[scalar-relativistic r2SCAN] He + Br system (two neutral atoms in free space), lowest electronic state found, spin-unrestricted: net number of unpaired spins (0.3 Å apart) = 1, net number of unpaired spins (0.35 Å apart) = 1, net number of unpaired spins (0.4 Å apart) = 1, net number of unpaired spins (0.45 Å apart) = 1, net number of unpaired spins (0.5 Å apart) = 1, net number of unpaired spins (0.6 Å apart) = 1
[TASK] O vacancy in the vicinity of the a-InGaZnO4/a-SiO2 interface, 0.3 Å into the amorphous SiO2 from interface 1 (remark: one site in one model; shallow levels aren't counted; a nearby site is lower; a lower state of another sort isn't counted): stable charge with the Fermi level at the VBM of amorphous InGaZnO4 = 2 e, stable charge with the Fermi level at the CBM of amorphous InGaZnO4 = 0.00 e
[r2SCAN+rVV10] amorphous HfO2 with 6.7×10¹⁴ OH/cm², reaction HfCl4 → HfCl3* + Cl* at a full inhibitor layer of (dimethylamino)trimethylsilane (bound by SiMe3(NMe2) + H* → SiC3H9* + C2H7N; 2.5 per nm²), less one molecule per cell,, 1.19 nm² cell (remark: an unconfirmed saddle; one patch of a glass that a learned potential made): Bader charge of the reacting O atom at the transition state = -1.33 e, Bader charge of the reacting Cl atom at the transition state = -0.68 e
[DFT-r2SCAN] underdense amorphous InGaZnO4 of density 5.24 g/cm³, Zn atom (bonded to 4 O at 1.93 to 2.09 Å), defect-free, quenched sample 5 (remark: such values missed their lab check; a learned potential made the glass): quadrupole coupling C_Q of ⁶⁷Zn = -23.0 MHz, field-gradient asymmetry η = 0.82
[ωB97M-V//r2SCAN+rVV10] Ru(EtCp)2 adsorbed on 4H-SiC(0001), with one H on each top Si atom, coverage 1.02 per nm², intact (remark: not checked against measurements): adsorption energy (negative if bound) = -0.75 eV
[transition-state theory on ωB97M-V//PBE0-D3(BJ)] the gas-phase reaction SiHMe(OEt)2 → SiHMe(OH)(OEt) + C2H4 (remark: not checked against measurements): log10 of the high-pressure rate constant in s⁻¹ (200 °C) = -15.9, log10 of the high-pressure rate constant in s⁻¹ (300 °C) = -10.8, log10 of the high-pressure rate constant in s⁻¹ (400 °C) = -7.1
[rev-vdW-DF2 on r2SCAN+rVV10 geometries] single Cd adatom on a free-standing pristine 1T-SnS2 monolayer (remark: not checked against measurements): barrier to pass through the sheet from where it lands = 2.02 eV, barrier to pass through the sheet from its deepest site = 2.79 eV
[harmonic transition-state theory on optB88-vdW//rev-vdW-DF2] Ir(CH2CHCH2)2 + O → Ir(CH2CHCH2) + CH2CH(CH2)O reaction with all species adsorbed on Ir(111) (remark: the same calculation in rev-vdW-DF2 missed its lab check on barriers; the barrier may be far too high, as the path may not begin at the reactant's lowest pose; only an estimate, as no saddle converged): log10 of the forward rate constant in s⁻¹ (200 °C, per site at unit coverages) = -7.4, log10 of the forward rate constant in s⁻¹ (300 °C, per site at unit coverages) = -3.8, log10 of the forward rate constant in s⁻¹ (400 °C, per site at unit coverages) = -1.3, log10 of the backward rate constant in s⁻¹ (300 °C, per site at unit coverages) = -2.0